compound; space group; theory; V/N [A^3/atom]
intermetallic Zr4Ru3Cu; Pmmm; r2SCAN meta-GGA; 17.3
Sr6Au5P (strontium gold phosphide); Immm; r2SCAN meta-GGA; 27.3
intermetallic PtCuAg; I4mm; r2SCAN meta-GGA; 14.6
TlHgRhF6 (thallium mercury rhodium fluoride); P312; r2SCAN meta-GGA; 18.4